Calculated properties

tetragonal Ag2HgSiSe4 in No. 121 was studied in HSE06, where its calculated band gap equals 0.93 eV.